Calculated properties

Calculations on Mn2OF2 (P1) with r2SCAN+U shifted to the HSE06 gap yield a long-wavelength limit of the optical refractive index n∞ of 1.70, an electronic dielectric constant of 2.89, an index of refraction n for 589 nm light of 1.73, a birefringence Δn at long wavelengths of 0.009, a birefringence Δn at 589 nm of 0.010 and an Abbe value of 30.

Calculations on Co2HAsO6 (P1, triclinic) with r2SCAN+U yield a closest H–O contact distance of 0.98 Å, a closest As–O contact distance of 1.78 Å and a closest Co–O contact distance of 1.88 Å.

With r2SCAN meta-GGA, we obtain for trigonal dititanium carbide (R-3m, rhombohedral) a R at λ = 450 nm of 39 %, a R at λ = 550 nm of 45 %, a R at λ = 633 nm of 48 % and a R at λ = 650 nm of 49 %.

Calculations on Ag2P2O7 (C2/m) with r2SCAN shifted to the HSE06 gap yield an index of refraction at 26° to the a-axis for a wavelength of 589 nm of 1.83, a RI at 589 nm (44° from the c axis) of 3.46 and a refractive index nb at 589 nm of 4.99.

With r2SCAN meta-GGA, we obtain for KNa3(SeO3)2 (P-3, trigonal) a per-atom electron population of the occupied K(3p) states of 6.0, a VBM-referenced center of mass of the occupied K 3p partial DOS of -11.86 eV, a per-atom electron population of the occupied Se(4p) states of 2.2, a VBM-referenced center of mass of the occupied Se 4p partial DOS of -4.65 eV, a per-atom electron population of the occupied O(2p) states of 5.0 and a VBM-referenced center of mass of the occupied O 2p partial DOS of -2.20 eV.

Calculations on Ni3Te2 (Ibam, orthorhombic) with r2SCAN meta-GGA yield an average net Bader charge per Ni atom of 0.06 e and an average net Bader charge per Te atom of -0.09 e.

Calculations on ZrMn3P2 (C2/m, monoclinic) with r2SCAN meta-GGA yield a plasma energy of 2.08 eV, a vF,rms of 2.27 ×10⁵ m/s, an electrical resistivity times electron MFP of 28.6 ×10⁻¹⁶ Ω m², an ωp,min of 1.82 eV, a maximum plasma energy ħω_p of 2.45 eV and a ρλ product along the best axis of 21.0 ×10⁻¹⁶ Ω m².

Calculations on Gd2Tl (P6_3/mmc, hexagonal) with r2SCAN meta-GGA yield a per-atom electron population of the occupied Tl(6p) states of 2.4 and a barycentre of the filled part of the Tl 6p band referenced to the Fermi energy of -1.41 eV.